DFT results

[HSE06] HgCN2 in P21/c, Ge substituting for N (3-fold site), 1 in 16 (remark: doubtful: it includes the strain energy of another functional's geometry): substitution energy E_sub = 1.3 eV
[PBEsol] La4Al3FeC4N4 in I-42m, No. 121: mean atomic volume = 13 Å3/atom
[mBEEF] In8P3Sb5 in P4mm, Si substituting for P (site 1 of 3), 1 in 6: electronic DOS in a window of about ±0.4 eV centered on the Fermi energy = 0.392 states/eV per atom
[HISS] Ti3C2O(010) slab in C2/m, No. 12, 9.1 Å film: calculated band gap = 0.0 eV
[PBEsol] Hf5MnRh4(110) slab in P4/mmm, No. 123, 6.8 Å film (remark: doubtful): electronic DOS in a window of about ±0.2 eV centered on the Fermi energy = 0.901 states/eV per atom, spin polarization near E_F = -17.75 %
[PBEsol] Nb5W4 in I4/mmm (remark: without LO-TO splitting): ω_max(Γ) = 244 cm-1
[HSE06] NaAuPbTe2 in P-1, No. 2, neutral interstitial Pb (Pb_i), 30-atom cell, from the pure elements (remark: doubtful: it includes the strain energy of another functional's geometry): energy of formation = 1.7 eV
[rVV10] ordered Sn0.6Ge0.4SSe in Cm, No. 8, 2D form, 1 layer: conduction-band effective mass = 0.37 m_0
[HSE06] YMnSiN, (100)-oriented slab, about 7 Å thick (on the ordered crystal's own axes), with Ni for the outermost Mn: magnetization M = 0.4 μB/atom
[r2SCAN] Pt4ZnAl3(100) slab in I4/mmm, No. 139, 4.0 Å film: work function = 4.8 eV
[HISS] Ni8Al(001) slab in I4/mmm, No. 139, 5.2 Å film (remark: doubtful: it includes the strain energy of another functional's geometry): specific surface energy = 1.3 J/m²
[r²SCAN-L] ordered In0.25Ga0.75Sb in Pm, No. 6: calculated ε(lowest unoccupied) − ε(highest occupied) = 0.000 eV
[HSE06] Co4Pt4Ni in I4/mmm, (110) surface, 11.2 Å film: electronic DOS in a window of about ±0.2 eV centered on the Fermi energy = 0.294 states/eV per atom, spin polarization near E_F = -22.29 %
[PBEsol] Ba2Ga2SnGeSb6 in Pm: mean atomic volume = 31 Å3/atom
[LDA] L12 TiIr3(111) slab in Pm-3m, No. 221, 4.4 Å film: work function = 5.1 eV
[CHGNet 0.3.0 (machine-learned potential)] PtAg in P4/nmm: mean atomic volume = 17 Å3/atom